First-principles data

AlB3N4 in Imm2, at 3 GPa / DFT (LDA) (remark: doubtful: the k-points may have missed a band edge, or a crossing of bands) / electron effective mass m* 1.33 mₑ
AlN, uniaxial strain ∥ [0001]: +2.4% / HSE06@PBE / calculated electronic band gap 5.52 eV [experiment: unstrained AlN (hexagonal, P63mc): band gap 6.0 eV]